[r2SCAN, with independent particles] TiW3Re4 (space group Im-3m): Im(ñ) of the film at 365 nm = 3.20, n (film, λ = 365 nm) = 3.65
[r2SCAN, with independent particles] Li2La3Ga2Ge3O5 (space group R-3m): Im(ñ) of the film at 365 nm = 1.79, n (film, λ = 365 nm) = 2.88
[r2SCAN with the gap of HSE06, with independent particles] HfRuTe (space group F-43m): Im(ñ) of the film at 365 nm = 2.28, n (film, λ = 365 nm) = 4.62
[r2SCAN, with independent particles] Ca4Nd2Sn2CO (space group P4/mmm): Im(ñ) of the film at 365 nm = 2.41, n (film, λ = 365 nm) = 2.83